4H-SiC, Si monovacancy paired with a S-on-C substitution, 4H polytype, charge +1, spin 3/2, on the hexagonal site of Si and the quasi-cubic site of C, about Cs symmetry, nucleus: Si with 4 C at 1.85 to 1.90 Å, 1.85 Å from the atom with the most spin, mean of 2 alike / HSE06 hybrid DFT (remark: a state with opposed spins is lower; the ground state is unsure; the isotropic part lacks core polarization) / isotropic ²⁹Si hyperfine coupling a 10.8 MHz / axial ²⁹Si hyperfine coupling b (A∥ = a + 2b) -0.17 MHz